Calculated properties

When the band of the antisymmetric N-C stretch of CH3 bonded to N (mixed with the rock of CH3 bonded to N; the higher in wavenumber of 2 such; one mode per cell) at the reacting site after the step SiMe3* → SiMe2* + Me* (earlier: SiMe3(NMe2) dissociates at its bond to NMe2) on clean Al(111) surface (A_cell = 1.1 nm²) is calculated with r2SCAN+rVV10 (remark: the product may have lower forms), the bond length averaged over the stretching bonds is 1.478 angstrom, the interatomic force constant along the bond axis, from the Cartesian Hessian is 17.0 eV/Å² and the proportion of the band due to the named motion is 48 %.

We ran DD-PBE0 on HSE06 geometries on a Be-for-B substitution (BeB) in h-boron nitride (at the measured lattice, charge 0, spin 1/2, about C2v symmetry, nucleus: B with 3 N at 1.44 to 1.45 Å, 1.44 Å from the atom with the most spin, mean of 2 alike) and found that its a_iso(¹¹B) is -16.7 MHz, its ¹¹B anisotropic hyperfine constant b (A∥ = a + 2b) is 2.65 MHz, its nuclear quadrupole coupling constant of ¹¹B is 3.74 MHz and its spin density integrated over the atom's Voronoi cell is -0.011 electrons.